Computed values

Compound & Symmetry & System & Method & Remark & Result \\
\hline
zinc blende ZnO with Na on 4.17% of the cation sites and Sc on 4.17% of the cation sites & - & stress-free, one quasi-random Zn44Na2Sc2O48 cell & r²SCAN+rVV10 & not checked against measurements & a lattice parameter 4.566 Å \\
bare Ge(100), with buckled dimers (p(2×2)) & - & C atom (in C6H18HfN3; bonded to 3 H and N; one of 6 alike) of the adsorbed product of the step Hf(NMe2)4 → Hf(NMe2)3* + NMe2*, coverage 0.78 per nm² & PBEsol ΔSCF on r²SCAN+rVV10 geometries & its lab check passed, but had no case like this; the product may have lower forms & BE(C 1s) relative to E_vac of the surface prior to adsorption (single-line experimental calibration) 290.49 eV \\
V_Ru on hcp Ru(10-12) & - & unreconstructed surface, lowest-energy termination & r²SCAN + transition-state theory with r²SCAN vibrations & this method missed its lab check on pure metals' adatoms; uses lower magnetic states in which it wasn't relaxed & log10 of the defect diffusion coefficient in cm²/s at 300 °C perpendicular to [010] -19.1; base-10 logarithm of the surface mass-transport diffusivity δD (cm³/s) perpendicular to [010] at 100 °C -48.2; base-10 logarithm of the surface mass-transport diffusivity δD (cm³/s) perpendicular to [010] at 300 °C -34.1; base-10 logarithm of the surface mass-transport diffusivity δD (cm³/s) perpendicular to [010] at 400 °C -30.3 \\
gaseous AcOH & - & name: acetic acid & binary-encounter-Bethe (BEB) theory on Hartree-Fock orbitals with an ωB97M-V threshold & not checked against measurements & electron-impact TICS at 12 eV 0.0864 Å²; electron-impact TICS at 15 eV 0.387 Å²; electron-impact TICS at 20 eV 1.54 Å²; electron-impact TICS at 30 eV 3.88 Å²; electron-impact TICS at 50 eV 6.23 Å²; electron-impact TICS at 70 eV 7.03 Å² \\
glassy InGaZnO4 & - & In atom (neighbours O at 2.05, 2.10, 2.13, 2.15 and 2.25 Å; nearest metal Ga at 3.04 Å; 4.07 Å from the defect) at an O vacancy (charge +1; the missing O was bonded to 1 In, 1 Ga and 1 Zn; nearest metals In at 1.9 Å, Zn at 2.1 Å, Ga at 2.3 Å, In at 3.0 Å and In at 3.4 Å) & LAK on r²SCAN geometries & not checked against measurements; a learned potential made the glass; it may ionize in a larger cell; the isotropic part lacks core polarization; this form is never the stable one in HSE06 & ¹¹⁵In isotropic hyperfine coupling constant 74.3 MHz; A_min(¹¹⁵In) (hyperfine principal value of smallest magnitude) 73.1 MHz; ¹¹⁵In HFCC (intermediate-magnitude principal component) 73.3 MHz; A_max(¹¹⁵In) (hyperfine principal value of largest magnitude) 76.6 MHz \\
bare (110)-oriented tungsten surface & - & surface W atom (bonded to 10 W, and to Br and Hf of the adsorbate; level with the adsorbate-free surface's top heavy atom; one of 4 alike) beside reacted HfBr4 (split into Br2Hf (on W) and 2 × Br (on W)), θ = 0.88 nm⁻² & RPBE ΔSCF on r²SCAN+rVV10 geometries & its lab check passed, but had no case like this; other products may be lower & Fermi-referenced W 4f7/2 XPS binding energy calibrated to a single measured peak 31.09 eV; XPS chemical shift of W 4f7/2 from the substrate component -0.30 eV \\
Nb & #229 & H–vacancy complex, H coordinated by 5 Nb, vacancy formation energy included, H referenced to gas-phase H2 & r²SCAN+rVV10 on rescaled r²SCAN geometries & not checked against measurements & energy of solution ΔE_sol (ZPE not included) 2.10 eV; solution energy with zero-point vibrational energy (ZPVE) evaluated at the r2SCAN level 2.11 eV \\
face-centered cubic Au & - & Rh at a substitutional site & r2SCAN & the same calculation in PBEsol missed its lab check & principal value of the isotropic elastic dipole tensor, P (positive = expansive) -3.7 eV \\
RhAl & #221 & isolated [100] wire in vacuum, 1.84 nm in diameter,, Al30Rh30 per period, 60 atoms in total & r2SCAN & - & proportion of bulk bonds up to 3.09 Å long missing from the unrelaxed as-cut structure 14 %; fraction of atoms with CN < CN_bulk in the ideal bulk-truncated structure 47 % \\
4H-SiC (P63mc) with In on 6.25% of the C sites (3.0×10²¹ cm⁻³) & - & periodic array of neutral dopants, site beside 4 Si (hexagonal), at the undoped r2SCAN lattice, site symmetry 3m, no spin-orbit coupling & HSE06 on r²SCAN geometries & not checked against measurements; another form is close in energy, and other methods may prefer it & ΔE_VBM (doped − undoped, lowest sublevel, maj. spin) -0.321 eV; majority-spin spectral weight of the lowest VBM sublevel 71 %; energy of the second-lowest majority-spin VBM-derived level relative to the undoped VBM 4.180 eV; spectral weight of the second-lowest-energy component of the split valence band maximum in the majority-spin channel 10 % \\
4H-SiC & - & complex formed by an Al dopant on a Si site and a C monovacancy, 4H polytype, charge 0, spin 1/2, on the hexagonal site of C and the quasi-cubic site of Si, about Cs symmetry, nucleus: C with 4 Si at 1.87 to 1.89 Å, 1.87 Å from the atom with the most spin & r²SCAN on HSE06 geometries & in a test radical the isotropic part was over 25% off the all-electron value & A_iso(¹³C) 24.3 MHz; anisotropic ¹³C HFC A_aniso (A∥ = A_iso + 2A_aniso) 4.99 MHz \\
loss of one I atom from adsorbed SiH2I2 to the surface, forming SiH2I* and I*, on Si-terminated NbSi2(10-12) & - & - & harmonic transition-state theory on rev-vdW-DF2 & this method missed its lab check on barriers; an adsorbate has partly split; it probably has a faster way to split & log10 kf(200 °C) in s⁻¹ 12.3; log10 kf(300 °C) in s⁻¹ 12.3; log10 kf(400 °C) in s⁻¹ 12.3 \\
clean TiN(100) & - & bis(tert-butylimido)bis(dimethylamido)molybdenum adsorbed on a full inhibitor layer of butanethiol (bound by BuSH → C4H9S* + ½ H2; 5.6 per nm²), 1.78 nm² supercell, gas pressure 10 Pa & transition-state theory on optB88-vdW//r²SCAN+rVV10 & not checked against measurements; the reference layer relaxed to a lower form; with estimated vibrations & log10 θeq of the intact molecule at 250 °C, neglecting reactions -8.8 \\
gaseous InH3(OMe2) & - & - & PBE0-D3(BJ) & - & d(In-H), centre to ligand 1.732 Å; d(In-O), centre to ligand 2.385 Å; intrinsic atomic orbital charge on the central In 0.46 e; net Bader charge on the In center 1.16 e \\
gaseous TiCpMe⁺ & - & doublet, cation of: (cyclopentadienyl)(methyl)titanium & ωB97X-D3(BJ) & - & min. Ti-C distance (centre to ligand) 2.040 Å; center-to-ligand d_max(Ti–C) 2.339 Å; C–Ti–Cp(centroid) angle 176 deg \\
gaseous Rh(Me-amd)(C2H4) & - & name: (N,N'-dimethylacetamidinato)(ethylene)rhodium & ωB97M-V//ωB97X-D3(BJ) & - & Rh(4d) character of the hole left by vertical ionisation 77 %; N(2p) character of the hole left by vertical ionisation 15 %; r_rms of the orbital vacated on vertical ionisation 1.4 Å \\
non-crystalline In–Ga–Zn oxide with [In]:[Ga]:[Zn] = 5:1:3 & - & Ga atom (bonded to 4 O at 1.77 to 1.95 Å), quenched structure 1, no defects & LAK on r²SCAN geometries & such values missed their lab check; a learned potential made the glass & gallium-71 quadrupolar coupling C_Q 22.5 MHz \\
amorphous TiO2 with 4.1 OH/nm² & - & MoO2Cl2 adsorbed on a full inhibitor layer of butylphosphonic acid (bound by BuPO3H2 + OH* → PC4H10O3* + H2O; 3.4 per nm²), 1.46 nm² surface unit cell & transition-state theory on optB88-vdW//r²SCAN+rVV10 & not checked against measurements; one patch of a glass that a learned potential made; with estimated vibrations & Arrhenius Ea for molecular desorption at 400 °C 0.68 eV; log10 k_des (k_des in s⁻¹) for desorption of the intact molecule at 250 °C 11.3; log10 k_des (k_des in s⁻¹) for desorption of the intact molecule at 400 °C 12.8 \\
gaseous BMe3(PH3) & - & name: trimethyl(phosphine)boron & B2GP-PLYP-D3(BJ)//ωB97X-D3(BJ) & not checked against measurements; the ion is at best metastable & vertical electron detachment energy of the weakly bound anionic fragment complex 2.13 eV \\
interstitial fluorine in amorphous indium gallium zinc oxide (In:Ga:Zn = 1:4:1) & - & site where it relaxes to a fluoride ion in the -1 charge state, F coordinated to two Zn (2.06, 2.14 Å) and one In (2.20 Å), Fermi level at the CBM, referenced to ½F2 & HSE06 & a learned potential made the glass; not checked against measurements; one site in one model & formation energy in charge state -1 -3.28 eV \\
one Ti atom on a free-standing octahedral (1T) PtS2 monolayer missing one S atom from the upper face and a nearest S atom from the lower face & - & - & RPBE on r²SCAN+rVV10 geometries & the same calculation in r2SCAN+rVV10 missed its lab check; may not be converged; the empty opening is metastable & saddle-point energy for passing through, measured from the free-atom limit -5.16 eV \\
α-quartz SiO2 & #154 & complex formed by a Zr dopant on a Si site and interstitial H, charge 0, spin 1/2, about C1 symmetry, nucleus: Si with 4 O at 1.61 to 1.67 Å, 3.14 Å from the atom with the most spin & HSE06 & this charge is never the stable one; the isotropic part lacks core polarization & eigenvalue of A(²⁹Si) closest to zero -7.04 MHz; intermediate-magnitude principal value of the ²⁹Si hyperfine tensor -7.31 MHz; silicon-29 hyperfine interaction along the principal axis of strongest coupling -20.3 MHz \\
an As dangling bond (backed by one As, one Ga and one In) near the interface of Al2O3 on As-terminated In0.5Ga0.5As(001) & - & 1.3 Å into the In0.5Ga0.5As from interface 1, the upper As-terminated (001) face of In0.5Ga0.5As against Al2O3, total charge 0, reaction: As-H + HF → As-F + H2 & RPBE & one path at one site in one model; an end point may not be fully relaxed; more than one step, with one saddle converged; not checked against measurements & saddle-point energy measured from the neutral passivated site and a gas-phase HF molecule at infinite separation 1.57 eV \\
cleavage of surface-bound HI into adsorbed H and I atoms on the Ru/Si-terminated (110) facet of RuSi (isostructural with CsCl) & - & - & RPBE//rev-vdW-DF2 & not checked against measurements & energy of reaction with all species adsorbed separately -1.16 eV \\